Calculated properties

In3GaSb4 (Cm) by GGA-PBE → cell length a 15.32 Å, b-axis lattice constant 4.629 Å, cell length c 7.991 Å, density 5.367 g/cc, mean NN distance 2.785 Å, β (conventional cell) 100.1 °